First-principles data

At the rigid-ion Morse (force field) level, ordered Ba0.25Sr0.5Ca0.25O (P4/mmm) shows a VRH shear modulus G of 39.93 GPa, a Hill Young's modulus E_H of 101.5 GPa, a highest Gamma-point phonon wavenumber of the calculated cell of 479.2 cm^-1, a ν_H of 0.271, a longitudinal sound velocity v_l (polycrystalline) of 5.031 km s⁻¹ and a transverse elastic wave velocity in the polycrystal of 2.822 km s⁻¹.
According to MACE-MPA-0+D3(BJ) (machine-learned potential), Mg3Al2O6 (R3m) has a VRH shear modulus G of 44.50 GPa, a Hill Young's modulus E_H of 122.1 GPa, a C11 of 229.4 GPa, a C12 of 161.8 GPa, a C13 of 98.99 GPa and a C33 of 255.5 GPa.
At the PET-OMat-S (machine-learned potential) level, Li3H3ICl2Br3 (Cm) shows a VRH shear modulus G of 4.68 GPa, a Hill Young's modulus E_H of 12.06 GPa, a highest Gamma-point phonon wavenumber of the calculated cell of 2482 cm^-1, an alloy formation enthalpy from the Cm parent compounds LiHClBr and LiHIBr of 3.763 meV per atom, a ν_H of 0.289 and a longitudinal sound velocity v_l (polycrystalline) of 2.498 km s⁻¹.
According to SevenNet-0 (machine-learned potential), Sc2CuO4 (P4/ncc) (remark: not the ground state) has a VRH shear modulus G of 65.90 GPa, a Hill Young's modulus E_H of 170.4 GPa, a C11 of 200.0 GPa, a C12 of 110.4 GPa, a C13 of 85.52 GPa and a C33 of 277.7 GPa.
According to r²SCAN, TiFeTe (F-43m) has a VRH shear modulus G of 82.91 GPa, a Hill Young's modulus E_H of 211.6 GPa, a C11 of 301.4 GPa, a C12 of 85.61 GPa and a C44 of 69.46 GPa.
At the PET-OMat-S (machine-learned potential) level, Ca3In2As4 (C2/m) shows a VRH shear modulus G of 21.08 GPa, a Hill Young's modulus E_H of 52.45 GPa, a highest Gamma-point phonon wavenumber of the calculated cell of 215.3 cm^-1, a ν_H of 0.244, a longitudinal sound velocity v_l (polycrystalline) of 3.862 km s⁻¹ and a transverse elastic wave velocity in the polycrystal of 2.246 km s⁻¹.
According to SevenNet-l3i5 (machine-learned potential), NbTa2Mo3 (Cmm2) has a VRH shear modulus G of 27.05 GPa, a Hill Young's modulus E_H of 77.95 GPa, a ν_H of 0.441, a longitudinal sound velocity v_l (polycrystalline) of 4.591 km s⁻¹, a transverse elastic wave velocity in the polycrystal of 1.494 km s⁻¹ and a Debye temperature derived from elastic moduli of 197.1 K.
According to SevenNet-l3i5 (machine-learned potential), Ca2OBrI (C2/m) has a VRH shear modulus G of 7.76 GPa, a Hill Young's modulus E_H of 20.64 GPa, a ν_H of 0.330, a longitudinal sound velocity v_l (polycrystalline) of 2.987 km s⁻¹, a transverse elastic wave velocity in the polycrystal of 1.504 km s⁻¹ and a Debye temperature derived from elastic moduli of 162.8 K.
According to PET-OMAD-S (machine-learned potential), ordered BeSiP1.5As0.5 (C2) has a VRH shear modulus G of 59.47 GPa, a Hill Young's modulus E_H of 146.0 GPa, a ν_H of 0.227, a longitudinal sound velocity v_l (polycrystalline) of 7.556 km s⁻¹, a transverse elastic wave velocity in the polycrystal of 4.488 km s⁻¹ and a Debye temperature derived from elastic moduli of 575.2 K.
According to EAM (force field), Mo2PtCu (Pmm2) has a VRH shear modulus G of 19.76 GPa, a Hill Young's modulus E_H of 56.37 GPa, a ν_H of 0.427, a longitudinal sound velocity v_l (polycrystalline) of 3.535 km s⁻¹, a transverse elastic wave velocity in the polycrystal of 1.264 km s⁻¹ and a Debye temperature derived from elastic moduli of 172.9 K.
According to PBEsol, Cs2CaMgAs2 (P-4m2) has a VRH shear modulus G of 13.95 GPa, a Hill Young's modulus E_H of 34.71 GPa, a C11 of 49.50 GPa, a C12 of 12.01 GPa and a C13 of 13.46 GPa.
According to PBEsol, Li2CrOBr5 (Cm) has a VRH shear modulus G of 5.14 GPa, a Hill Young's modulus E_H of 13.73 GPa, a largest atomic spin magnetic moment of 0.803 μ_B, a ν_H of 0.336, a longitudinal sound velocity v_l (polycrystalline) of 2.473 km s⁻¹ and a transverse elastic wave velocity in the polycrystal of 1.228 km s⁻¹.
At the rVV10 level, AgSnGaF6 (P3) shows a VRH shear modulus G of 13.24 GPa, a Hill Young's modulus E_H of 34.44 GPa, a C11 of 68.22 GPa, a C12 of 36.40 GPa and a C13 of 12.28 GPa.
At the MACE-MPA-0 (machine-learned potential) level, ordered Ba0.5Ca0.5CuSi (P-3m1) shows a VRH shear modulus G of 26.48 GPa, a Hill Young's modulus E_H of 67.12 GPa, a C11 of 92.30 GPa, a C12 of 36.73 GPa, a C13 of 30.73 GPa and a C33 of 62.06 GPa.
At the PBEsol level, CuIn4AlSe8 (P-42m) shows a VRH shear modulus G of 17.88 GPa, a Hill Young's modulus E_H of 45.49 GPa, a C11 of 47.74 GPa, a C12 of 25.42 GPa and a C13 of 26.47 GPa.
According to PET-OMAD-S (machine-learned potential), Cu2IrHg (P4/mmm) has a VRH shear modulus G of 59.85 GPa, a Hill Young's modulus E_H of 161.7 GPa, a C11 of 243.2 GPa, a C12 of 158.6 GPa, a C13 of 155.3 GPa and a C33 of 205.6 GPa.